First-principles data

PBEsol+DMFT gives NbMoWReSe8 in Pmm2 (+1.5% biaxial strain in the (010) plane, other dimensions held) a calculated VBM–CBM gap of 0.0 eV.
PBEsol+DMFT gives RuCoCuAl in P4mm (+3% shear strain between [001] and [110]) a maximum PM-phase persistent d-shell moment of 0.502 Bohr magnetons, a largest instantaneous d-shell magnetic moment of 1.497 Bohr magnetons and a ratio of the quasiparticle effective mass to the band mass of 1.594.